Formula; Space group; Case; experiment; Functional; Remark; Result
Ca2OI2; Cmmm, no. 65; -; -; revPBE; -; mean electron mass 0.70 electron masses
HfZrSe4; C2/m, no. 12; -; -; PBE+D3(BJ); -; "shortest distance from Se to its first shell of neighbours 2.665 Å; longest distance from Se to its first shell of neighbours 2.686 Å"
TiSi (titanium monosilicide); Cmmm, no. 65; -; -; PET-OMat-S (machine-learned potential); -; lowest optical phonon at the zone centre (negative if imaginary) 145.6 cm⁻¹
BaPbSn2O6; Cm; -; -; MACE-MPA-0+D3(BJ) (machine-learned potential); without LO-TO splitting; top optical phonon 663 cm⁻¹
Sr2ZrRuO6; C2/m, no. 12; -2.4% strain along the [001] axis, no transverse cell relaxation; -; GGA-PBE; -; net moment 0.2 μB per atom
SnSiC2; P3m1, no. 156; 25% unlike-species pairs, P3m1 ordering; -; GGA-PBEsol; doubtful: it includes the strain energy of another functional's geometry; energy of formation 0.5 eV per atom
fluorite-type LaH2; Fm-3m; +0.75% uniaxial strain along [001]; -; GGA-PBEsol; -; "density of states within about 0.2 eV of the Fermi level 0.319 states/eV per atom; mean Fermi velocity 5.058 10⁵ m/s; energy relative to the unstrained cell 0.136 meV/atom; uniaxial stress, positive in tension 0.403 GPa"
PdPtTe2; P-3m1, no. 164; -; -; MACE-MPA-0 (machine-learned potential); -; lowest optical phonon at the zone centre (negative if imaginary) 38.34 cm⁻¹
GeSc2Se2Te2; Imm2, no. 44; -; -; GGA-PBE; -; mean electron mass 0.44 electron masses
Mo3CrN4; C2/m, no. 12; -; -; HSE; -; calculated band gap 0.0 eV
WTe2; Pa-3; -; -; GGA-PBE; -; density of states within about 0.4 eV of the Fermi level 1.282 states/eV per atom
WO3; Cmcm; +0.8% biaxial strain in the (010) plane; unstrained WO3 (P21/c): electron mass 0.9 m_e (298 K, approximate value); GGA-PBE; -; mean electron mass 0.37 electron masses
CoPt3Si8; Cmmm; +3% uniaxial strain along [001]; -; GGA-PBE; -; volume 16 Å³ per atom
hcp Nb; P63/mmc; -; Nb (Im-3m): density 8.6 g/cm³ (fibre); GGA-PBE; -; "density 8.297 g/cm³; mean distance to the nearest neighbour 2.866 Å; lattice constant a 2.866 Å; lattice constant c 5.227 Å; mean distance from the Nb site to its 12 nearest neighbours 2.980 Å"
beta-quartz silicon(IV) oxide; -; -; -; Tersoff (force field); -; energy relative to the Cmcm structure -65.98 meV/atom
In2B2PBi3; Pmm2, no. 25; -; -; GGA-PBEsol; -; energy of formation 0.4 eV per atom
YTaO4 (yttrium orthotantalate); C2/m, no. 12; -1% [100] uniaxial strain; unstrained YTaO4 (phase not stated): density 7.5 g/cm³ (Nb-activated phosphor); GGA-PBE; -; "lattice constant a 13.44 Å; lattice constant b 4.007 Å; lattice constant c 7.188 Å; density 5.971 g/cm³; mean distance to the nearest neighbour 1.982 Å; shortest distance from Ta to its first shell of neighbours 1.846 Å"
MnPdTe2; P-3m1, no. 164; -1.5% [0001] uniaxial strain; -; DFT-LDA; -; net moment 0.9 μB per atom
Cs2VPbCl6; Fm-3m, no. 225; -; -; PET-OMat-S (machine-learned potential); -; energy of formation -1.7 eV per atom
MgAg; Pm-3m, no. 221; in the unit cell of YAg; -; PET-OMat-S (machine-learned potential); -; "shear modulus (Hill average) 7.86 GPa; Young's modulus (Hill average) 19.09 GPa; elastic constant C11 14.99 GPa; elastic constant C12 9.22 GPa; elastic constant C44 14.96 GPa; Poisson's ratio (Hill average) 0.214"
GeSi5; P3m1, no. 156; (0001) biaxial strain, ε = -2%; -; GGA-PBE; -; strain normal to the (0001) plane 0.659 %
SnSSe; Cm, no. 8; (001) biaxial strain, ε = +1%; -; r2SCAN+D3(BJ); -; "lattice constant a 13.93 Å; lattice constant b 3.782 Å; lattice constant c 8.895 Å; density 5.077 g/cm³; mean distance to the nearest neighbour 2.614 Å; shortest distance from S to its first shell of neighbours 2.568 Å"
CuAu-ordered InGaSb2; -; +0.8% [100] uniaxial strain; -; GGA-PBEsol; -; "lattice constant c 6.311 Å; density 5.613 g/cm³; mean distance to the nearest neighbour 2.709 Å; shortest distance from Ga to its first shell of neighbours 2.676 Å; longest distance from Ga to its first shell of neighbours 2.682 Å; mean transverse strain -0.226 %"
GaAl2As3; I-4m2, no. 119; -; -; GFN1-xTB (tight binding); -; "shear modulus (Hill average) 28.41 GPa; Young's modulus (Hill average) 74.15 GPa; Poisson's ratio (Hill average) 0.305; Vickers hardness (empirical estimate) 4.290 GPa; longitudinal speed of sound in a polycrystal 4.854 km/s; transverse speed of sound in a polycrystal 2.571 km/s"